Simulation summary

## vacancy-compensated Lu-doped Pca2₁ HfO$_{2}$, Lu on 6.25% of cation sites and vacancies on 1.56% of O sites, (001) film at 0% biaxial strain, one quasi-random Hf30Lu2O63 cell, uniform polarization reversal with oxygen crossing the cation planes, through Pbcm
HSE06 on r2SCAN+rVV10 geometries results
calculated band gap (at the transition state): 4.7 eV

## (Ca, Hf) co-doped layered hexagonal AlN with 8.33% Ca and 8.33% Hf on the cation sites, layers held flat, clamped to the wurtzite phase's (0001) plane at -1% biaxial strain, one quasi-random Al40Ca4Hf4N48 cell
HSE06 on r2SCAN+rVV10 geometries results
remark: this method missed its lab check
calculated band gap (counting any defect levels): 3.0 eV

## rock salt AlN with In on 12.5% of the cation sites and Gd on 12.5% of the cation sites, stress-free, one quasi-random Al36In6Gd6N48 cell
DFT-r2SCAN results
remark: the same calculation in HSE06 missed its lab check; 4f levels left out
calculated band gap (counting any defect levels): 2.9 eV

## perovskite SrHfO3 with 2 Sn for Hf in 8 formula units, one quasi-random cell, stress-free, space group P21/m
HSE06 on r2SCAN+rVV10 geometries results
remark: not checked against measurements
calculated band gap: 5.5 eV

## Al,Cl-codoped monoclinic ZrO$_{2}$ (P21/c) with Al on 3.12% of cation sites and Cl on 1.56% of anion sites, stress-free, one quasi-random Zr31AlO63Cl cell
DFT-HSE06 results
remark: not checked against measurements
calculated band gap (counting any defect levels): 5.3 eV

## perovskite KTaO3 with 2 Na for K in 8 formula units, one quasi-random cell, stress-free, space group P4/mmm
HSE06 on r2SCAN+rVV10 geometries results
remark: not checked against measurements; its symmetry isn't settled
calculated band gap: 3.6 eV

## monolayer SnS2 on a polar monolayer of α-In2Se3-type In2Te3, 2×2 on √3×√3 cells, rotated by 30°, the polar layer strained to fit, the polar layer's dipole away from SnS2, which lies on its sixfold side
HSE06 on r2SCAN+rVV10 geometries results
remark: not checked against measurements
calculated band gap: 0.8 eV

## monoclinic (P21/c) ZrO2 with Ba on 6.25% of the cation sites and Nb on 12.5% of the cation sites, stress-free, one quasi-random Zr26Nb4Ba2O64 cell
DFT-HSE06 results
remark: not checked against measurements; the monoclinic phase is strongly distorted
calculated band gap (counting any defect levels): 4.5 eV

## vacancy-compensated Gd-doped Pca2₁ Hf$_{0.5}$Zr$_{0.5}$O$_{2}$, Gd on 12.5% of cation sites and vacancies on 3.12% of O sites, clamped to the polar phase's (001) plane at -2% biaxial strain, in its own lowest orientation, one quasi-random Hf14Zr14Gd4O62 cell
HSE06 on r2SCAN+rVV10 geometries results
remark: not checked against measurements; 4f levels left out
calculated band gap (counting any defect levels): 5.3 eV

## S-substituted tetragonal Hf$_{0.5}$Zr$_{0.5}$O$_{2}$ (P42/nmc) with S on 6.25% of the anion sites, stress-free, one quasi-random Hf16Zr16O60S4 cell
r2SCAN+rVV10 results
remark: not checked against measurements; the tetragonal cell is distorted, and is tetragonal only on average
calculated band gap (counting any defect levels): 2.7 eV

## vacancy-compensated Gd-doped Pca2₁ HfO$_{2}$, Gd on 12.5% of cation sites and vacancies on 3.12% of O sites, (111) film at -2% biaxial strain, one quasi-random Hf28Gd4O62 cell, lowest unconstrained path found for polarization reversal in 32 formula units
HSE06 on r2SCAN+rVV10 geometries results
remark: 4f levels left out
calculated band gap (at the transition state): 5.1 eV

## Ga-La co-doped wurtzite AlN with 16.7% Ga and 16.7% La on the cation sites, stress-free, one quasi-random Al32Ga8La8N48 cell, lowest unconstrained path found for polarization reversal in 48 formula units
HSE06 on r2SCAN+rVV10 geometries results
calculated band gap (at the transition state): 3.1 eV

## vacancy-compensated Sc-doped Pca2₁ Hf$_{0.75}$Zr$_{0.25}$O$_{2}$, Sc on 6.25% of cation sites and vacancies on 1.56% of O sites, stress-free, one quasi-random Hf23Zr7Sc2O63 cell, lowest unconstrained path found for polarization reversal in 32 formula units
HSE06 on r2SCAN+rVV10 geometries results
calculated band gap (at the transition state): 5.1 eV

## antipolar Pbca phase of ZrO$_{2}$ with 12.5% Ti substitution on the cation sublattice, clamped to the polar phase's (001) plane at -2% biaxial strain, in its own lowest orientation, one quasi-random Zr28Ti4O64 cell
HSE06 on r2SCAN+rVV10 geometries results
remark: not checked against measurements
calculated band gap (counting any defect levels): 4.5 eV

## layered hexagonal (held flat) AlN with Y on 25% of the cation sites, with the dopants confined to every second basal plane, stress-free, Al36Y12N48 cell
DFT (LDA) results
remark: the same calculation in HSE06 missed its lab check
calculated band gap (counting any defect levels): 1.8 eV

## rock salt AlN with Sr on 8.33% of the cation sites and Zr on 8.33% of the cation sites, stress-free, one quasi-random Al40Sr4Zr4N48 cell
DFT-r2SCAN results
remark: the same calculation in HSE06 missed its lab check
calculated band gap (counting any defect levels): 2.5 eV